First-principles data

binary-encounter-Bethe (BEB) theory on Hartree-Fock orbitals with an ωB97M-V threshold run on gaseous ZnCp, name: (cyclopentadienyl)zinc (remark: not checked against measurements) finished: electron-impact total ionization cross section (TICS) at 50 eV = 13.0 Å², electron-impact total ionization cross section (TICS) at 70 eV = 13.7 Å², electron-impact total ionization cross section (TICS) at 100 eV = 13.3 Å², electron-impact total ionization cross section (TICS) at 200 eV = 10.8 Å², electron-impact total ionization cross section (TICS) at 500 eV = 6.59 Å², electron-impact total ionization cross section (TICS) at 1000 eV = 4.11 Å²
binary-encounter-Bethe (BEB) theory on Hartree-Fock orbitals with an ωB97M-V threshold run on gaseous Pt(cod), name: (1,5-cyclooctadiene)platinum (remark: not checked against measurements; Hartree-Fock's electronic state may differ from DFT's) finished: electron-impact total ionization cross section (TICS) at 50 eV = 25.7 Å², electron-impact total ionization cross section (TICS) at 70 eV = 27.0 Å², electron-impact total ionization cross section (TICS) at 100 eV = 26.2 Å², electron-impact total ionization cross section (TICS) at 200 eV = 20.8 Å², electron-impact total ionization cross section (TICS) at 500 eV = 12.2 Å², electron-impact total ionization cross section (TICS) at 1000 eV = 7.40 Å²
binary-encounter-Bethe (BEB) theory on Hartree-Fock orbitals with an ωB97M-V threshold run on gaseous MoCp(allyl), name: (allyl)(cyclopentadienyl)molybdenum (remark: not checked against measurements; Hartree-Fock's electronic state may differ from DFT's; a ground state's spin is unsure) finished: electron-impact total ionization cross section (TICS) at 50 eV = 23.0 Å², electron-impact total ionization cross section (TICS) at 70 eV = 24.1 Å², electron-impact total ionization cross section (TICS) at 100 eV = 23.3 Å², electron-impact total ionization cross section (TICS) at 200 eV = 18.3 Å², electron-impact total ionization cross section (TICS) at 500 eV = 10.7 Å², electron-impact total ionization cross section (TICS) at 1000 eV = 6.47 Å²
binary-encounter-Bethe (BEB) theory on Hartree-Fock orbitals with an ωB97M-V threshold run on gaseous IrCp(OH2), name: aqua(cyclopentadienyl)iridium (remark: not checked against measurements; Hartree-Fock's electronic state may differ from DFT's; a ground state's spin is unsure) finished: electron-impact total ionization cross section (TICS) at 50 eV = 20.7 Å², electron-impact total ionization cross section (TICS) at 70 eV = 21.5 Å², electron-impact total ionization cross section (TICS) at 100 eV = 20.7 Å², electron-impact total ionization cross section (TICS) at 200 eV = 16.4 Å², electron-impact total ionization cross section (TICS) at 500 eV = 9.66 Å², electron-impact total ionization cross section (TICS) at 1000 eV = 5.86 Å²